Compound & Symmetry & Functional & Volume per atom [Å³/atom] \\
\hline
AlSn & No. 187 & PET-OMAD-S (machine-learned potential) & 24.3 \\
Pb₅HgS₆ & No. 187 & DFT (PBEsol) & 30.1 \\